DFT results

Task: estimate the B2GP-PLYP-D3(BJ)//ωB97X-D3(BJ) result for the reaction FeOBr₂(g) + e⁻ → FeOBr⁻(g) + Br(g) (remark: not checked against measurements; spin-contaminated).
Answer: thermochemical threshold energy at 0 K -1.71 eV

Q: What does transition-state theory on r²SCAN+rVV10 give for the reaction B-O + H2O → B-OH + H-O of one molecule with one B-O bond in borosilicate glass with four B to 15 Si (modelled as Si30B8O72) (at one 1.37 Å bond picked as typical, with the attacked B bonded to 3 O, and the leaving O to 1 B and 1 Si at an angle of 130° to the bond) (remark: not checked against measurements; the glass is a bond-switching model; other bonds change too; no tunnelling or back reaction)?
A: The log10 of the prefactor in s⁻¹ (including the zero-point term, 900 °C) is 13.3.

Q: What does RPBE + harmonic transition-state theory on rescaled r²SCAN geometries and vibrations give for interstitial F diffusion in AlSc (Pm3̄m, #221) (remark: not checked against measurements)?
A: The log10 of the diffusivity in m²/s (100 °C) is -18.6, the log10 of the diffusivity in m²/s (400 °C) is -13.4, the log10 of the diffusivity in m²/s (800 °C) is -11.0, the activation energy of diffusion (Arrhenius slope at 400 °C) is 0.86 eV and the log10 of the diffusion prefactor D0 in m²/s (400 °C) is -6.9.

Q: What does transition-state theory on CCSD(T)//PBE0-D3(BJ) give for the gas-phase reaction SeH(NMe2) → Se + HNMe2 (remark: not checked against measurements; the products need a change of spin)?
A: The log10 of the high-pressure rate constant in s⁻¹ (200 °C) is -2.1, the log10 of the high-pressure rate constant in s⁻¹ (300 °C) is 0.6 and the log10 of the high-pressure rate constant in s⁻¹ (400 °C) is 2.4.

Task: estimate the r2SCAN result for ZnO (P63mc) with Mo on 6.25% of the Zn sites (2.6×10²¹ cm⁻³) (periodic array of neutral dopants, at the undoped r2SCAN lattice, no spin-orbit coupling) (remark: not checked against measurements).
Answer: share of the conduction band edge on Mo 3.1 % and spin splitting of the conduction band edge (minority minus majority) 0.091 eV

Task: estimate the ωB97M-V//ωB97X-D3(BJ) result for the gas-phase ion-pair process e⁻ + MgCl(OH) → MgCl⁺ + OH⁻ + e⁻ (remark: not checked against measurements).
Answer: thermochemical threshold energy at 0 K 10.58 eV

Task: estimate the HSE06 ΔSCF on r²SCAN+rVV10 geometries result for a C atom (in C4H10Al; bonded to 3 H and C; one of 2 alike) of the adsorbed product of the step Si-H* + AlEt3 → Si-AlEt2* + C2H6 on Si(100)-(2×1), with one H on each dimer atom (coverage 0.85 per nm²) (remark: not checked against measurements; the product may have lower forms).
Answer: core-level C 1s binding-energy shift (relative to C bonded to 3 H and C in gaseous AlEt3) -0.86 eV

Q: What does HSE06 give for tetragonal (P42/nmc) ZrO2 with Y on 3.12% of the cation sites and V on 3.12% of the cation sites (stress-free, one quasi-random Zr30YVO64 cell) (remark: the same calculation in r2SCAN+rVV10 missed its lab check)?
A: The mean static permittivity (at fixed strain) is 43.8, the lowest principal static permittivity (at fixed strain) is 20.7, the middle principal static permittivity (at fixed strain) is 54.4 and the highest principal static permittivity (at fixed strain) is 56.4.

Task: estimate the r²SCAN+rVV10 result for a surface Hf atom (bonded to 6 O, and to O of the adsorbate; 3.1 Å below the adsorbate-free surface's top heavy atom) beside reacted hexafluoroacetylacetone (enol) (split into C5HF6O2 (on Hf) and H (on O)) on amorphous HfO₂ with 6.7 OH groups/nm² (at a coverage of 0.84/nm²) (remark: one small patch, and a learned potential made the glass; other products may be lower).
Answer: shortest bond length Hf-O 2.04 Å, longest bond length Hf-O 2.26 Å and bond length Hf-O (to the adsorbate) 2.31 Å

Q: What does ωB97M-V/SMD//B3LYP-D4 give for the aqueous cleavage of the B-O bond of B(OH)2-OPO(OH)2 (a cluster model of borophosphosilicate glass) by acid hydrolysis with H3O⁺ (associative pathway, 3 additional explicit waters, etchant concentration 1 mol/L) (remark: this method missed its lab check; probably too high, as the hydronium must stay beside the bond)?
A: The electronic energy of the reactant complex relative to the separated reactants is -57.7 kJ/mol, the electronic energy of the first transition state relative to the separated reactants (B-O forms) is -32.6 kJ/mol, the electronic energy of the first intermediate relative to the separated reactants (adduct) is -49.2 kJ/mol, the electronic energy of the second transition state relative to the separated reactants (H transfer) is -37.1 kJ/mol, the electronic energy of the second intermediate relative to the separated reactants (adduct) is -37.5 kJ/mol and the electronic energy of the third transition state relative to the separated reactants (B-O breaks) is -30.4 kJ/mol.

Q: What does r2SCAN give for interstitial oxygen at the coincidence boundary between CoAl(110) and the Si-terminated (111) surface of 3C-SiC (area per solute 0.90 nm², supercell with 8:11 surface cells, rotation angle 12.4°, in-plane strains in SiC of 3.1% and -3.3%) (remark: not checked against measurements; an idealized interface, with no sites tried inside the SiC; may not be fully relaxed; the host has moments that may be an artifact; the interface was relaxed in a higher electronic state)?
A: The segregation energy from an interstitial site in bulk CoAl (negative if bound) (most stable site) is -4.03 eV.

Q: What does ωB97X-D3(BJ) give for gaseous Rh(allyl)(CO)2⁺ (doublet, cation of: (allyl)dicarbonylrhodium)?
A: The zero-point energy is 2.400 eV.

Q: What does rev-vdW-DF2//r²SCAN+rVV10 give for the reaction 1/2 Br2(g) → Br(surface) on bare RuAl(110) following bromine adsorption, 16.0 × 10¹⁴ cm⁻² Br added (cell area 1.00 nm²) (remark: r2SCAN+rVV10 missed its lab check; a rebuilt layer, which a real surface needn't reach; r2SCAN+rVV10's magnetism here may be an artefact)?
A: The mean reaction energy (from zero up to this coverage) is -1.32 eV and the mean reaction energy (from 12.0 per nm² up to this coverage) is -0.48 eV.

Q: What does HSE06 on r²SCAN geometries give for a Ga atom (bonded to 4 O; 3.65 Å from the defect) at interstitial H (charge +1; as a hydroxyl; nearest metals Zn at 2.4 Å, In at 2.6 Å, Zn at 2.6 Å, Zn at 2.8 Å and In at 2.9 Å) in amorphous InGaZnO4 of low density (5.24 g/cm³) (remark: such values missed their lab check; a learned potential made the glass)?
A: The quadrupole coupling C_Q of ⁷¹Ga is 16.6 MHz.

Q: What does ωB97M-V//ωB97X-D3(BJ) give for the gas-phase dissociative ionization e⁻ + SnCl3(NMe2) → SnCl3 + NMe2⁺ + 2 e⁻ (remark: not checked against measurements; a ground state's spin is unsure; the ion is taken intact, though it has a lower isomer)?
A: The thermochemical threshold energy at 0 K is 11.30 eV.

Q: What does LAK + Landauer transport give for the hcp Ru(0001) / 7.2 Cl atoms per nm² / CsCl-type RuAl(110) junction (listed bottom to top, 15:8 surface-cell match, strain ≤ 2%, close-packed rows parallel) (remark: the same calculation in r2SCAN missed its lab check on sharp joins of pure metals; an idealized interface; a lower structure may exist)?
A: The specific resistance is 2.89 fΩ m², the mean electron reflection probability (incident from the lower Ru) is 83.2 %, the mean electron reflection probability (incident from the upper RuAl) is 79.1 % and the Landauer conductance per area is 0.2809 ×10¹⁵ S/m².

Q: What does LAK ΔSCF on r²SCAN geometries give for an O atom (neighbours Ga at 1.86 Å (which has 4 O), Ga at 1.88 Å (4 O), Ga at 1.94 Å (6 O)) in a-Ga₂O₃ (quenched sample no. 2, free of defects) (remark: not checked against measurements; a learned potential made the glass)?
A: The core-level O 1s binding-energy shift (relative to its element's mean in the defect-free film) is 0.55 eV.

Task: estimate the r2SCAN result for Hf on Al's site next to interstitial N in wurtzite AlN (P63mc) (charge -2, Cs symmetry, local vibrational mode: the 3rd highest of 3, mostly of atoms other than the defect's N).
Answer: harmonic wavenumber 1035 cm-1, harmonic wavenumber (72-site cell, one k-point) 1026 cm-1, harmonic wavenumber (¹⁵N in place of ¹⁴N at the defect's N) 1033 cm-1 and harmonic wavenumber (¹⁵N in place of ¹⁴N at an N 2.31 Å from the defect's N) 1009 cm-1

Task: estimate the r²SCAN+rVV10 result for Pca21-phase Hf₀.₅Zr₀.₅O₂ doped with 3.12% La and 3.12% Al (cation-site basis) and containing 1.56% compensating O vacancies (O-site basis) (zero pressure, one Hf₁₅Zr₁₅LaAlO₆₃ SQS).
Answer: mean Bader charge of La 2.12 e, mean Bader charge of Hf 2.72 e, mean Bader charge of Zr 2.69 e, mean Bader charge of Al 2.59 e and mean Bader charge of O -1.36 e

Task: estimate the RPBE result for the Σ33 [11̄0] symmetrical tilt boundary on the (554) plane in b.c.c. tungsten (remark: not checked against measurements).
Answer: work of separation 4.36 J/m²

Q: What does PBEsol give for TaN (Fm-3m) (in shear on (110) along [1-10], other stresses relaxed) (remark: in r2SCAN the structure is unstable, or nearly so, even before it's strained)?
A: The true shear stress (at 17.5% shear strain) is 24.4 GPa, the true shear stress (at 19.2% shear strain) is 23.9 GPa and the true shear stress (at 21% shear strain) is 22.8 GPa.

Q: What does transition-state theory on optB88-vdW//r²SCAN+rVV10 (no better than guessing on published processes) give for the initial uptake of bis(ethylcyclopentadienyl)ruthenium after the inhibitor butanal (100 Pa; a layer with a one-molecule gap in each cell wherever it stays) on clean Co(0001) vs. methylated amorphous SiO₂ as a proxy for SiOCH, with Si-CH₃ and OH densities of 2.8 and 1.4 nm⁻² (precursor supplied at 10 Pa) (remark: r2SCAN+rVV10 missed its lab check on sticking probabilities; first steps on ideal surfaces, not a film's selectivity; one patch of a glass that a learned potential made; the slab may have a lower form; this approach missed its lab check on selectivity; uptake on Co(0001) is rough; uptake on SiOCH may be too high)?
A: The log10 of the uptake rate on Co(0001) over that on SiOCH (250 °C) is 0.8 and the log10 of the uptake rate on Co(0001) over that on SiOCH (350 °C) is -0.1.

Q: What does PBEsol give for a substitutional Pt dopant (Pt_Ir) in face-centered cubic iridium (remark: this method missed its lab check)?
A: The relaxation volume is 0.9 Å³, the slope of the formation energy with tensile biaxial strain in the (111) plane is -34 meV/% and the slope of the formation energy with tensile strain under uniaxial stress along [100] is -10 meV/%.

Task: estimate the r²SCAN+rVV10//rev-vdW-DF2 result for the dissociation of adsorbed HCOOH into adsorbed CHOH and O on Ru(101̄5) (remark: the same calculation in rev-vdW-DF2 missed its lab check).
Answer: activation barrier from the adsorbed reactant 0.86 eV and energy of the transition state relative to the gas-phase reactant -0.74 eV